A Ge-on-Si substitution adjacent to a P-on-Si substitution (GeSi–PSi) in α-quartz silicon dioxide (P3221) (charge 0, spin 1/2, about C1 symmetry, nucleus: O with 1 Si at 1.60 Å and 1 Ge at 1.78 Å, 1.78 Å from the atom with the most spin, the higher in isotropic coupling's size of 2 such) was studied in HSE06 (remark: this charge is never the stable one), where its isotropic ¹⁷O hyperfine coupling a equals -78.8 MHz, its axial ¹⁷O hyperfine coupling b (A∥ = a + 2b) equals -5.68 MHz, its quadrupole coupling eQVzz/h of ¹⁷O equals -6.32 MHz, its field-gradient asymmetry η equals 0.29, its net spin on the atom (in its Voronoi cell) equals 0.039 electrons and its net s spin on the atom (in its PAW sphere) equals 0.009 electrons.

Within HSE06, a La-on-Hf substitution (LaHf) in baddeleyite-type hafnium dioxide (charge +1, spin 1, about C1 symmetry, nucleus: O with 3 Hf at 2.08 to 2.25 Å and 1 O at 2.29 Å, 2.29 Å from the atom with the most spin) (remark: a lower, rearranged state exists) is found to have an isotropic ¹⁷O hyperfine coupling a of -27.1 MHz, an axial ¹⁷O hyperfine coupling b (A∥ = a + 2b) of -34.1 MHz, a quadrupole coupling eQVzz/h of ¹⁷O of -6.97 MHz, a field-gradient asymmetry η of 0.24, a net spin on the atom (in its Voronoi cell) of 0.425 electrons and a net s spin on the atom (in its PAW sphere) of 0.010 electrons.